Calculations on BaAl4Si3 [P4/mmm] with DFT-LDA yield a density of states N(E) averaged over approximately E_F ± 0.2 eV of 0.397 states/eV per atom.
With GGA-PBE, we obtain for SnSi2 [Fm-3m] a density of states N(E) averaged over approximately E_F ± 0.2 eV of 0.602 states/eV per atom, a mean Fermi velocity ⟨v_F⟩ of 10.49 10⁵ m/s and a total-energy difference E − E_I-4m2 of 592.6 meV atom⁻¹.
With r²SCAN, we obtain for Ca2FeCoO6 [Fm-3m] (on the lattice of Sr2FeCoO6) a density of states N(E) averaged over approximately E_F ± 0.2 eV of 0.415 states/eV per atom, a spin polarization P close to the Fermi level of -65.57 % and a highest spin magnetic moment among all atomic sites of 3.049 μB.
Calculations on TaWC2 [R-3m] (-1.2% [1-100] uniaxial strain) with rev-vdW-DF2 (remark: doubtful: the k-mesh, or the interpolation on it, may be too coarse) yield a density of states N(E) averaged over approximately E_F ± 0.2 eV of 0.374 states/eV per atom.
Calculations on niobium disulfide [P63/mmc] with DFT-LDA yield a density of states N(E) averaged over approximately E_F ± 0.2 eV of 0.851 states/eV per atom.
Calculations on La2NP [R-3m] (under biaxial strain of -1.5% in the (0001) plane) with GGA-PBE (remark: doubtful) yield a density of states N(E) averaged over approximately E_F ± 0.2 eV of 0.142 states/eV per atom.
Calculations on Ru2NiAl [Fm-3m] (at p = 6 GPa) with GGA-PBEsol yield a density of states N(E) averaged over approximately E_F ± 0.2 eV of 1.098 states/eV per atom and a mean Fermi velocity ⟨v_F⟩ of 2.837 10⁵ m/s.
With r²SCAN, we obtain for PtCuSn2 [P-3m1] a density of states N(E) averaged over approximately E_F ± 0.2 eV of 0.336 states/eV per atom and a mean Fermi velocity ⟨v_F⟩ of 9.807 10⁵ m/s.
Calculations on MnTa2Fe [P4/mmm] with DFT-LDA yield a density of states N(E) averaged over approximately E_F ± 0.2 eV of 0.720 states/eV per atom, a mean Fermi velocity ⟨v_F⟩ of 3.337 10⁵ m/s, a spin polarization P close to the Fermi level of 44.29 % and a highest spin magnetic moment among all atomic sites of 0.699 μB.
Calculations on rock-salt titanium nitride with PBEsol+SOC yield a density of states N(E) averaged over approximately E_F ± 0.2 eV of 0.420 states/eV per atom and a mean Fermi velocity ⟨v_F⟩ of 7.095 10⁵ m/s.
Calculations on W2MoN3 [P-6m2] with GGA-PBE yield a density of states N(E) averaged over approximately E_F ± 0.2 eV of 0.548 states/eV per atom, an arithmetic mean of the Voigt and Reuss shear moduli of 145.8 GPa, a VRH Young's modulus of 384.1 GPa, a C11 of 631.1 GPa, a C12 of 189.9 GPa and a C13 of 219.4 GPa.
With revTPSS, we obtain for Pt3PdGeSi3 [Pm] (under biaxial strain of -1.5% in the (100) plane) a density of states N(E) averaged over approximately E_F ± 0.2 eV of 0.247 states/eV per atom.